First-principles data

When an ordered monolayer of the carboxylic acid C13H10O2 (R-COOH → RCOO* + ½ H2, R = biphenyl-4-yl) on bare (111)-oriented copper surface (3.64 molecules/nm², 1 per cell) is calculated with rev-vdW-DF2 (remark: this kind of calculation missed its lab check; such tilts were far too large), the chain tilt with respect to the substrate normal is 36 degrees.

We ran ωB97M-V//ωB97X-D3(BJ) on the gas-phase dissociation ZrCl2(NEtMe)⁺ (rearranged) → ZrCl2⁺ + NEtMe (remark: not checked against measurements) and found that its 0 K dissociation energy is 4.69 eV.

We ran ωB97M-V with measured sublimation enthalpies and rev-vdW-DF2's formation energy of the solid on the reaction 5 NbF5(g) + 37/4 SiHCl3(g) + 37/4 H2(g) → Nb5Si3(s) + 25/4 SiF4(g) + 111/4 HCl(g) (remark: this method missed its lab check) and found that its Δ_rH(298 K) is 2.21 eV.

We ran PBEsol ΔSCF on r²SCAN+rVV10 geometries on a C atom (in CO; bonded to O, and to Ni of the surface) of reacted Ni(CO)4 (split into C3NiO3 (on Al and Ni) and CO (on Ni)) on bare NiAl(110) (coverage 1.08 per nm²) (remark: its lab check passed, but had no case like this; other products may be lower) and found that its C 1s core-electron binding energy (CEBE) from E_F on a scale anchored to one measured line is 286.22 eV.

When the reaction [Cd(H₂O)₇]²⁺ + C₃H₃N₂⁻ ⇌ [Cd(C₃H₄N₂)(OH)(H₂O)₄]⁺ + 2 H₂O in aqueous solution (ligand, in any protonation state: imidazole) is calculated with r²SCAN-D4/SMD//B3LYP-D4 with no outer waters (remark: the same calculation in ωB97M-V/SMD missed its lab check; the method's mean absolute error on like measurements is 8.8 log units), the log10 of the association constant at 25 °C is 11.8.

We ran TASK on r²SCAN+rVV10 geometries on a shorted capacitor of tetragonal (P4mm) PbZr0.5Ti0.5O3 (001) between SrO-ended SrRuO3(001) electrodes (17 cation planes thick, ending in (Zr,Ti)O2, ordered alloy, cubic perovskite SrRuO3 strained to fit the film, abrupt single-domain model) (remark: the same calculation in HSE06 missed its lab check; sensitive to spin; a band edge is near the Fermi level in r2SCAN+rVV10, so carriers may spill into the film) and found that its electron Schottky barrier height with polarization pointing away from the interface is 2.62 eV, its electron Schottky barrier height with polarization pointing toward the interface is 0.29 eV, its p-type SBH (polarization away from the interface) is 0.82 eV and its p-type Schottky barrier with polarisation pointing towards the interface is 3.15 eV.

When C substituting for O in alpha-Al₂O₃ [#167] (charge +1, spin 1/2, about C1 symmetry, nucleus: Al with 5 O at 1.81 to 2.06 Å, 2.41 Å from the atom with the most spin) is calculated with r²SCAN on HSE06 geometries (remark: this charge is never the stable one; the isotropic part lacks core polarization), the ²⁷Al isotropic hyperfine coupling constant is 10.4 MHz and the axial part b of the aluminum-27 hyperfine interaction (A∥ = A_iso + 2b) is 4.97 MHz.

When an unsupported (110) film with a thickness of 0.67 nm, made of cubic Rh [#225] (5-atomic-layer slab, ordered Cl adsorption on the top side at a coverage of 9.8 × 10¹⁴ atoms/cm², conduction along [1-10] at 300 K) is calculated with RPBE on rescaled r²SCAN geometries (remark: not checked against measurements; functionals differ widely on its moments; the adsorbed atoms are so close that they probably repel and overlap), the width-normalized ballistic conductance at ΔE_F = -0.2 eV is 13.6 G₀/nm, the width-normalized ballistic conductance at ΔE_F = -0.1 eV is 13.8 G₀/nm, the width-normalized ballistic conductance at ΔE_F = +0.1 eV is 15.2 G₀/nm and the width-normalized ballistic conductance at ΔE_F = +0.2 eV is 15.2 G₀/nm.